First-principles data

Formula  Symmetry  Theory  Formation energy [eV per atom]
orthorhombic Au$_{3}$Ag$_{2}$  Immm  PET-OMAD-S (machine-learned potential)  -0.03